Q: What does HSE06 on r2SCAN geometries give for an H atom (neighbours Ga at 1.60 Å (which has 4 O); nearest O at 2.39 and 2.43 Å) at interstitial H (charge -1; as H on metal; nearest metals Ga at 1.6 Å, Ga at 2.6 Å, In at 2.7 Å, Zn at 2.9 Å and Ga at 3.0 Å) in amorphous InGaZnO4 (remark: such values missed their lab check, which had only other elements; a learned potential made the glass; usually not the lowest form at this charge)?
A: The C_Q (e²qQ/h) of ²H is 0.067 MHz and the quadrupole asymmetry parameter η is 0.09.

Task: estimate the r²SCAN result for an H atom (neighbours Zn at 1.73 Å (which has 3 O), In at 2.14 Å (5 O), In at 2.23 Å (5 O); nearest O at 2.67 and 2.71 Å) at an O vacancy holding one H (charge +1; as H on metal; the missing O was bonded to 3 In and 1 Zn; nearest metals Zn at 2.0 Å, In at 2.2 Å, In at 2.2 Å, In at 2.7 Å and Zn at 3.3 Å) in amorphous InZnO_x (In/Zn = 1/1) (remark: such values missed their lab check, which had only other elements; a learned potential made the glass).
Answer: C_Q (e²qQ/h) of ²H 0.033 MHz and quadrupole asymmetry parameter η 0.59

Task: estimate the LAK on r2SCAN geometries result for an H atom (neighbours Ga at 1.76 Å (which has 4 O), In at 1.98 Å (4 O); nearest O at 2.47 and 2.53 Å) at interstitial H (charge -1; as H on metal; nearest metals Ga at 1.8 Å, In at 2.0 Å, In at 2.7 Å, In at 3.1 Å and In at 3.4 Å) in amorphous In-Ga oxide (In:Ga = 1:1) (remark: such values missed their lab check, which had only other elements; a learned potential made the glass; usually not the lowest form at this charge; includes a lasting rearrangement of the glass).
Answer: C_Q (e²qQ/h) of ²H 0.069 MHz and quadrupole asymmetry parameter η 0.05

Task: estimate the LAK on r2SCAN geometries result for an H atom (neighbours Zn at 1.74 Å (which has 3 O), In at 1.79 Å (4 O); nearest O at 2.54 and 2.85 Å) at an O vacancy holding one H (charge +1; as H on metal; the missing O was bonded to 2 In and 2 Zn; nearest metals In at 1.9 Å, Zn at 1.9 Å, In at 2.4 Å, Zn at 2.4 Å and Zn at 3.7 Å) in non-crystalline In–Ga–Zn oxide with [In]:[Ga]:[Zn] = 2:1:3 (remark: such values missed their lab check, which had only other elements; a learned potential made the glass).
Answer: C_Q (e²qQ/h) of ²H 0.064 MHz and quadrupole asymmetry parameter η 0.33

Task: estimate the r²SCAN result for an H atom (neighbours Zn at 1.67 Å (which has 3 O), Zn at 1.71 Å (3 O); nearest O at 2.94 and 2.95 Å) at an O vacancy holding two H (charge 0; as two H on metals; the missing O was bonded to 1 Ga and 2 Zn; nearest metals Zn at 1.8 Å, Zn at 1.9 Å, Ga at 2.4 Å, Zn at 3.3 Å and Ga at 3.3 Å) in non-crystalline In–Ga–Zn oxide with [In]:[Ga]:[Zn] = 1:1:4 (remark: such values missed their lab check, which had only other elements; a learned potential made the glass).
Answer: C_Q (e²qQ/h) of ²H 0.058 MHz and quadrupole asymmetry parameter η 0.42

Q: What does r²SCAN give for an H atom (of a hydroxyl; nearest O at 1.010 and 1.61 Å; its O has Ga at 2.10 Å (which has 5 O), Ga at 2.10 Å (3 O), Ga at 2.13 Å (5 O)) at interstitial H (charge -1; as a hydroxyl; nearest metals Ga at 2.4 Å, Ga at 2.4 Å, Ga at 2.5 Å, Ga at 2.5 Å and Ga at 2.6 Å) in amorphous GaZnO_x (Ga/Zn = 2/1) (remark: such values missed their lab check, which had only other elements; a learned potential made the glass; metals trap two of the electrons, and in HSE06 such forms are almost never as stable as charge +1)?
A: The C_Q (e²qQ/h) of ²H is 0.168 MHz and the quadrupole asymmetry parameter η is 0.06.

Q: What does LAK on r2SCAN geometries give for an H atom (neighbours Ga at 1.55 Å (which has 3 O); nearest O at 2.50 and 2.67 Å) at an O vacancy holding one H (charge +1; as H on metal; the missing O was bonded to 2 Ga and 1 Zn; nearest metals Ga at 1.8 Å, Zn at 2.3 Å, Ga at 2.3 Å, Zn at 3.1 Å and Ga at 3.1 Å) in amorphous In-Ga-Zn oxide (In:Ga:Zn = 1:3:6) (remark: such values missed their lab check, which had only other elements; a learned potential made the glass)?
A: The C_Q (e²qQ/h) of ²H is 0.093 MHz and the quadrupole asymmetry parameter η is 0.03.

Q: What does r²SCAN give for an H atom (neighbours Ga at 1.63 Å (which has 2 O), Ga at 1.70 Å (5 O); nearest O at 2.37 and 2.51 Å) at an O vacancy holding one H (charge -1; as H on metal; the missing O was bonded to 3 Ga; nearest metals Ga at 1.3 Å, Ga at 2.0 Å, Ga at 2.4 Å, Ga at 3.0 Å and Ga at 3.5 Å) in amorphous Ga-Zn oxide (Ga:Zn = 5:1) (remark: such values missed their lab check, which had only other elements; a learned potential made the glass; metals trap two of the electrons, and in HSE06 such forms are almost never as stable as charge +1)?
A: The C_Q (e²qQ/h) of ²H is 0.107 MHz and the quadrupole asymmetry parameter η is 0.09.

Q: What does r²SCAN give for an H atom (neighbours Zn at 1.56 Å (which has 3 O); nearest O at 2.53 and 2.73 Å) at an O vacancy holding two H (charge 0; as two H on metals; the missing O was bonded to 2 Ga and 2 Zn; nearest metals Ga at 1.9 Å, Zn at 2.3 Å, Zn at 2.7 Å, Zn at 3.0 Å and Ga at 3.0 Å) in amorphous GaZnO_x (Ga/Zn = 1/1) (remark: such values missed their lab check, which had only other elements; a learned potential made the glass)?
A: The C_Q (e²qQ/h) of ²H is 0.069 MHz and the quadrupole asymmetry parameter η is 0.04.

Task: estimate the HSE06 on r2SCAN geometries result for an H atom (neighbours Zn at 1.71 Å (which has 4 O), Ga at 1.76 Å (5 O); nearest O at 2.55 and 2.60 Å) at interstitial H (charge -1; as H on metal; nearest metals Zn at 1.7 Å, Ga at 1.8 Å, In at 2.6 Å, Ga at 3.2 Å and Zn at 3.2 Å) in amorphous In-Ga-Zn oxide (In:Ga:Zn = 3:1:2) (remark: such values missed their lab check, which had only other elements; a learned potential made the glass; usually not the lowest form at this charge).
Answer: C_Q (e²qQ/h) of ²H -0.042 MHz and quadrupole asymmetry parameter η 0.80

Task: estimate the r²SCAN result for an H atom (neighbours Zn at 1.64 Å (which has 3 O), In at 1.95 Å (5 O); nearest O at 2.35 and 2.77 Å) at an O vacancy holding one H (charge -1; as H on metal; the missing O was bonded to 3 In and 1 Zn; nearest metals Ga at 1.7 Å, In at 1.7 Å, In at 2.5 Å, In at 2.9 Å and Zn at 3.2 Å) in non-crystalline In–Ga–Zn oxide with [In]:[Ga]:[Zn] = 4:1:1 (remark: such values missed their lab check, which had only other elements; a learned potential made the glass; metals trap two of the electrons, and in HSE06 such forms are almost never as stable as charge +1).
Answer: C_Q (e²qQ/h) of ²H 0.068 MHz and quadrupole asymmetry parameter η 0.18

Q: What does LAK on r2SCAN geometries give for an H atom (of a hydroxyl; nearest O at 0.989 and 1.80 Å; its O has In at 2.16 Å (which has 6 O), In at 2.20 Å (5 O), Ga at 2.26 Å (6 O)) at interstitial H (charge +1; as a hydroxyl; nearest metals Ga at 2.3 Å, In at 2.5 Å, In at 2.5 Å, Ga at 2.7 Å and Ga at 2.9 Å) in amorphous In-Ga oxide (In:Ga = 1:2) (remark: such values missed their lab check, which had only other elements; a learned potential made the glass)?
A: The C_Q (e²qQ/h) of ²H is 0.216 MHz and the quadrupole asymmetry parameter η is 0.08.

Q: What does HSE06 on r2SCAN geometries give for an H atom (of a hydroxyl; nearest O at 1.020 and 1.59 Å; its O has Ga at 1.87 Å (which has 3 O), Zn at 2.03 Å (4 O), Zn at 2.15 Å (4 O)) at an O vacancy holding two H (charge +2; as one H on metal and a hydroxyl; the missing O was bonded to 2 Ga and 1 Zn; nearest metals Ga at 1.8 Å, Ga at 1.9 Å, Zn at 2.3 Å, Zn at 2.7 Å and Zn at 3.6 Å) in amorphous GaZnO_x (Ga/Zn = 1/2) (remark: such values missed their lab check, which had only other elements; a learned potential made the glass)?
A: The C_Q (e²qQ/h) of ²H is 0.152 MHz and the quadrupole asymmetry parameter η is 0.09.

Q: What does r²SCAN give for an H atom (neighbours In at 1.81 Å (which has 5 O), In at 2.07 Å (5 O); nearest O at 2.52 and 2.62 Å) at interstitial H (charge -1; as H on metal; nearest metals In at 1.8 Å, In at 2.1 Å, In at 3.1 Å, In at 3.5 Å and In at 3.7 Å) in amorphous InGaO_x (In/Ga = 3/1) (remark: such values missed their lab check, which had only other elements; a learned potential made the glass; usually not the lowest form at this charge)?
A: The C_Q (e²qQ/h) of ²H is 0.053 MHz and the quadrupole asymmetry parameter η is 0.20.

Task: estimate the LAK on r2SCAN geometries result for an H atom (of a hydroxyl; nearest O at 0.967 and 2.44 Å; its O has Zn at 2.01 Å (which has 4 O), In at 2.22 Å (6 O), In at 2.37 Å (7 O)) at interstitial H (charge +1; as a hydroxyl; nearest metals Zn at 2.3 Å, In at 2.6 Å, In at 2.7 Å, In at 2.9 Å and In at 2.9 Å) in non-crystalline In–Ga–Zn oxide with [In]:[Ga]:[Zn] = 2:1:1 (remark: such values missed their lab check, which had only other elements; a learned potential made the glass).
Answer: C_Q (e²qQ/h) of ²H 0.300 MHz and quadrupole asymmetry parameter η 0.03

Q: What does HSE06 on r2SCAN geometries give for an H atom (neighbours Zn at 1.70 Å (which has 3 O), Zn at 1.98 Å (3 O), In at 2.11 Å (4 O); nearest O at 2.80 and 2.84 Å) at an O vacancy holding two H (charge +2; as one H on metal and a hydroxyl; the missing O was bonded to 1 In and 3 Zn; nearest metals Zn at 1.9 Å, Zn at 2.2 Å, In at 2.3 Å, Zn at 2.8 Å and Zn at 3.1 Å) in amorphous In-Zn oxide (In:Zn = 1:5) (remark: such values missed their lab check, which had only other elements; a learned potential made the glass)?
A: The C_Q (e²qQ/h) of ²H is 0.047 MHz and the quadrupole asymmetry parameter η is 0.55.

Q: What does LAK on r2SCAN geometries give for an H atom (neighbours In at 1.80 Å (which has 5 O), In at 1.97 Å (5 O), Zn at 2.13 Å (4 O); nearest O at 2.37 and 2.45 Å) at an O vacancy holding one H (charge +1; as H on metal; the missing O was bonded to 2 In and 1 Zn; nearest metals In at 1.8 Å, Zn at 1.9 Å, In at 2.1 Å, In at 3.3 Å and Zn at 3.4 Å) in amorphous In-Ga-Zn oxide (In:Ga:Zn = 3:1:1) (remark: such values missed their lab check, which had only other elements; a learned potential made the glass; includes a lasting rearrangement of the glass)?
A: The C_Q (e²qQ/h) of ²H is 0.055 MHz and the quadrupole asymmetry parameter η is 0.24.

Task: estimate the HSE06 on r2SCAN geometries result for an H atom (neighbours Zn at 1.76 Å (which has 3 O), In at 1.84 Å (5 O); nearest O at 2.59 and 2.60 Å) at an O vacancy holding one H (charge +1; as H on metal; the missing O was bonded to 3 In and 1 Zn; nearest metals Zn at 2.2 Å, In at 2.2 Å, In at 2.3 Å, In at 2.3 Å and Zn at 3.4 Å) in amorphous InZnO_x (In/Zn = 2/1) (remark: such values missed their lab check, which had only other elements; a learned potential made the glass).
Answer: C_Q (e²qQ/h) of ²H 0.066 MHz and quadrupole asymmetry parameter η 0.23

Q: What does HSE06 on r2SCAN geometries give for an H atom (neighbours Ga at 1.68 Å (which has 3 O), Ga at 1.74 Å (3 O); nearest O at 2.75 and 2.79 Å) at an O vacancy holding two H (charge +2; as one H on metal and a hydroxyl; the missing O was bonded to 2 Ga and 1 Zn; nearest metals Ga at 1.9 Å, Ga at 2.0 Å, Zn at 2.9 Å, Ga at 3.3 Å and Ga at 3.3 Å) in non-crystalline In–Ga–Zn oxide with [In]:[Ga]:[Zn] = 1:3:2 (remark: such values missed their lab check, which had only other elements; a learned potential made the glass)?
A: The C_Q (e²qQ/h) of ²H is 0.061 MHz and the quadrupole asymmetry parameter η is 0.61.

Task: estimate the LAK on r2SCAN geometries result for an H atom (of a hydroxyl; nearest O at 0.970 and 2.63 Å; its O has Zn at 2.01 Å (which has 4 O), Zn at 2.08 Å (5 O), In at 2.36 Å (6 O)) at interstitial H (charge +1; as a hydroxyl; nearest metals Zn at 2.4 Å, Zn at 2.6 Å, Zn at 2.9 Å, In at 2.9 Å and In at 3.4 Å) in amorphous In-Ga-Zn oxide (In:Ga:Zn = 1:1:2) (remark: such values missed their lab check, which had only other elements; a learned potential made the glass).
Answer: C_Q (e²qQ/h) of ²H 0.293 MHz and quadrupole asymmetry parameter η 0.02

Task: estimate the LAK on r2SCAN geometries result for an H atom (neighbours Zn at 1.67 Å (which has 3 O), Ga at 1.86 Å (4 O); nearest O at 2.47 and 2.63 Å) at interstitial H (charge -1; as H on metal; nearest metals Zn at 1.7 Å, Ga at 1.9 Å, Zn at 2.6 Å, Ga at 2.9 Å and In at 3.0 Å) in non-crystalline In–Ga–Zn oxide with [In]:[Ga]:[Zn] = 1:2:1 (remark: such values missed their lab check, which had only other elements; a learned potential made the glass; usually not the lowest form at this charge; includes a lasting rearrangement of the glass).
Answer: C_Q (e²qQ/h) of ²H 0.057 MHz and quadrupole asymmetry parameter η 0.23

Task: estimate the r²SCAN result for an H atom (neighbours Zn at 1.63 Å (which has 3 O), Zn at 1.66 Å (3 O); nearest O at 2.49 and 2.58 Å) at interstitial H (charge -1; as H on metal; nearest metals Zn at 1.6 Å, Zn at 1.7 Å, Zn at 2.9 Å, In at 2.9 Å and Ga at 3.0 Å) in non-crystalline In–Ga–Zn oxide with [In]:[Ga]:[Zn] = 5:1:3 (remark: such values missed their lab check, which had only other elements; a learned potential made the glass; usually not the lowest form at this charge).
Answer: C_Q (e²qQ/h) of ²H 0.090 MHz and quadrupole asymmetry parameter η 0.11

Q: What does HSE06 on r2SCAN geometries give for an H atom (of a hydroxyl; nearest O at 1.007 and 1.59 Å; its O has Zn at 1.96 Å (which has 4 O), Zn at 2.06 Å (4 O), In at 2.27 Å (6 O)) at interstitial H (charge -1; as a hydroxyl; nearest metals In at 2.3 Å, Zn at 2.4 Å, Zn at 2.6 Å, In at 2.7 Å and Zn at 2.7 Å) in amorphous InZnO_x (In/Zn = 1/3) (remark: such values missed their lab check, which had only other elements; a learned potential made the glass; it may ionize in a larger cell; metals trap two of the electrons, and in HSE06 such forms are almost never as stable as charge +1)?
A: The C_Q (e²qQ/h) of ²H is 0.177 MHz and the quadrupole asymmetry parameter η is 0.06.

Q: What does LAK on r2SCAN geometries give for an H atom (of a hydroxyl; nearest O at 0.970 and 2.32 Å; its O has Ga at 1.90 Å (which has 4 O), Ga at 2.15 Å (5 O)) at interstitial H (charge +1; as a hydroxyl; nearest metals Ga at 2.4 Å, Ga at 2.6 Å, Ga at 2.6 Å, Ga at 3.1 Å and Ga at 3.4 Å) in amorphous Ga<sub>2</sub>O<sub>3</sub> (remark: such values missed their lab check, which had only other elements; a learned potential made the glass; includes a lasting rearrangement of the glass)?
A: The C_Q (e²qQ/h) of ²H is 0.287 MHz and the quadrupole asymmetry parameter η is 0.07.